First-principles data

## Cs₃KSn₄P₄(112̄0) surface in P6₃mc
r2SCAN meta-GGA results
surface energy: 0.4 J/m²

## LiCa₃YMg₃S₈ in R3̄m
DFT (PBEsol) results
net moment: 0.0 μB per atom